Computed values

HISS gives the neutral Sr vacancy (9-fold site) in Sr₈PtBi₅ (I-4, No. 82) (28-site supercell) a density of states within about 0.4 eV of the Fermi level of 0.116 states/eV per atom.

HSE06 gives Hf substituting for Zr (site 1 of 2) in MgZr6Sn (P-6m2) (1 in 18) a density of states within about 0.4 eV of the Fermi level of 0.599 states/eV per atom.

PBEsol predicts that a neutral interstitial N atom in LuRh₂ Laves phase (24-site supercell) has a density of states within about 0.4 eV of the Fermi level of 0.731 states/eV per atom.

r²SCAN+rVV10 gives Hf at the Ti position in Ti₃Ni₂Au₃ (P-62m, No. 189) (on 1 of 9 sublattice sites) (remark: doubtful: the average over energy may be far from the value at the Fermi level itself, and can even change the other way) a density of states within about 0.4 eV of the Fermi level of 0.725 states/eV per atom.

r2SCAN predicts that vanadium at the Nb position in Sr₃Nb₂O₇ (I4/mmm, No. 139) (on 1 of 4 sublattice sites) has a density of states within about 0.4 eV of the Fermi level of 0.197 states/eV per atom, a spin polarisation near the Fermi level of 4.42 %, a net spin moment of the cell of 3.081 μB and a largest spin moment on one atom of 1.862 μB.

AM05 gives Ag₆SnSb (Pmm2, No. 25) a density of states within about 0.4 eV of the Fermi level of 0.256 states/eV per atom.

PBEsol predicts that Ti₂VSi₂ (P4/mbm, No. 127) has a density of states within about 0.4 eV of the Fermi level of 0.620 states/eV per atom.

r²SCAN+D3(BJ)-ATM gives Hf4GaC2Se (P-6m2) a density of states within about 0.4 eV of the Fermi level of 0.232 states/eV per atom.

HSE06 predicts that Pt at the Ni position in ordered Hf₀.₅Ti₀.₅Ni₂ (F-43m, No. 216) (on 1 of 16 sublattice sites) has a density of states within about 0.4 eV of the Fermi level of 0.515 states/eV per atom.

HSE06 gives Ti₂W₁₀Al₃Cu (Fmm2, No. 42) a density of states within about 0.4 eV of the Fermi level of 0.585 states/eV per atom and an energy of mixing from TiW5Al2 and TiW5Cu2 in the P-4m2 structure of 19.10 meV/atom.

PBEsol gives a neutral native Mo interstitial in Mo₃N₂ (C2/c, No. 15) (30-site supercell) a density of states within about 0.4 eV of the Fermi level of 0.525 states/eV per atom.

HSE06 predicts that Pt substituting for Ni in PdNiGe (P4/nmm) (1 in 8) has a density of states within about 0.4 eV of the Fermi level of 0.146 states/eV per atom.

LDA gives Au₂In₃Sb (P-4m2, No. 115) a density of states within about 0.4 eV of the Fermi level of 0.361 states/eV per atom.

r2SCAN gives Cu at the Pt position in platinum monoboride (R-3m, No. 166) (on 1 of 14 sublattice sites) a density of states within about 0.4 eV of the Fermi level of 0.175 states/eV per atom.

r²SCAN-L predicts that the neutral Sn vacancy (site 1 of 3) in ZrSn₃S₇Te (P3m1, No. 156) (36-site supercell) has a density of states within about 0.4 eV of the Fermi level of 0.071 states/eV per atom.

r²SCAN+SOC gives a neutral Pb-on-Zr antisite (5-fold site) in Zr₅Pb₃ (P6₃/mcm, No. 193) (32-site supercell) a density of states within about 0.4 eV of the Fermi level of 0.679 states/eV per atom.

AM05 gives Li at the Zn position in La₃Zn₂Ga (P4/mmm, No. 123) (on 1 of 8 sublattice sites) a density of states within about 0.4 eV of the Fermi level of 0.939 states/eV per atom.

PBEsol predicts that Au substituting for Cu (site 2 of 2) in YbCu2 (P63/mmc) (4.17% Au) (remark: doubtful: the average over energy may be far from the value at the Fermi level itself, and can even change the other way) has a density of states within about 0.4 eV of the Fermi level of 2.833 states/eV per atom.

HISS gives Al at the Co position in ZrTaCo₄ (F-43m, No. 216) (on 1 of 16 sublattice sites) a density of states within about 0.4 eV of the Fermi level of 0.390 states/eV per atom, a spin polarisation near the Fermi level of 52.19 %, a net spin moment of the cell of 18.01 μB and a largest spin moment on one atom of 1.839 μB.

r2SCAN gives the neutral Ta vacancy (next to 3 Se and 3 Te) in TaWSe₂Te₂ (P3m1, No. 156) (36-site supercell) a density of states within about 0.4 eV of the Fermi level of 0.332 states/eV per atom.

r²SCAN+D3(BJ)-ATM gives YLuInSc₃Pd₆ (Imm2, No. 44) a density of states within about 0.4 eV of the Fermi level of 0.545 states/eV per atom and an energy of mixing from YLu2Sc3Pd6 and YIn2Sc3Pd6 in the Immm structure of 9.702 meV/atom.

r2SCAN gives Ti₃Nb₂VN₆ (Pmm2, No. 25) a density of states within about 0.4 eV of the Fermi level of 0.488 states/eV per atom.

TM gives In substituting for W (site 1 of 2) in SnW2MoS8 (Pmm2) (1 in 4) a density of states within about 0.4 eV of the Fermi level of 0.432 states/eV per atom.

SCAN+rVV10 gives Ti₈Ru₃Pd (P4/mmm, No. 123) a density of states within about 0.4 eV of the Fermi level of 0.883 states/eV per atom.

TASK predicts that Nb2Te (P4/nmm) has a density of states within about 0.4 eV of the Fermi level of 0.565 states/eV per atom.

r2SCAN predicts that InGa2NAs2 (Imm2) has a density of states within about 0.4 eV of the Fermi level of 0.066 states/eV per atom.

BEEF-vdW predicts that UCoAs2 (P4/nmm) has a density of states within about 0.4 eV of the Fermi level of 1.380 states/eV per atom, a spin polarisation near the Fermi level of 55.66 % and a largest spin moment on one atom of 1.478 μB.

HISS predicts that Ga at the Ge position (9-fold site) in Y₅Ge₆ (Cmmm, No. 65) (8.33% Ga doping) (remark: doubtful: the cells may differ in a second way, such as a distortion that only some of them made, so their differences needn't come from the stated change) has a density of states within about 0.4 eV of the Fermi level of 0.327 states/eV per atom.

MS-B86bl gives Ti at the Hf position (next to 6 N) in Hf₂Nb₂CN₃ (P4/mmm, No. 123) (on 1 of 8 sublattice sites) a density of states within about 0.4 eV of the Fermi level of 0.401 states/eV per atom.

PBEsol gives Ti4PbSn (Amm2) a density of states within about 0.4 eV of the Fermi level of 0.966 states/eV per atom.

r²SCAN-L gives Sn at the Si position in ZrSiP₂ (Pm, No. 6) (14.3% Sn doping) a density of states within about 0.4 eV of the Fermi level of 0.083 states/eV per atom.

PBEsol predicts that In substituting for Zn in Sc4Co3Zn (P4/mmm) (1 in 4) has a density of states within about 0.4 eV of the Fermi level of 0.579 states/eV per atom, a spin polarisation near the Fermi level of 8.39 % and a largest spin moment on one atom of 0.458 μB.